DFT results

| Compound | System | Theory | Remark | Hf 4f7/2 XPS peak position on a binding-energy scale zeroed at the adsorbate-free surface's vacuum level and calibrated with one measured line [eV] |
|---|---|---|---|---|
| amorphous HfO2 surface at a coverage of 6.7 OH per nm² | surface Hf atom (bonded to 7 O, and to O of the adsorbate; 2.5 Å below the adsorbate-free surface's top heavy atom) beside intact adsorbed Si(OEt)4, adsorbed at an areal density of 0.84/nm² | PBEsol ΔSCF on r²SCAN+rVV10 geometries | its lab check passed, but had no case like this; one small patch, and a learned potential made the glass; its calibration, in a metal, may not carry over; a bond of the surface opens; less sure for a transition metal in a compound | 20.69 |